Computed values

scheelite-type BaWO4 (I41/a), +1.2% shear strain between [110] and [001]
functional: GGA-PBEsol
calculated band-gap energy: 4.7 eV

TlCu2NbS4 (Ama2)
functional: SevenNet-0 (machine-learned potential)
enthalpy of formation: -0.6 eV atom⁻¹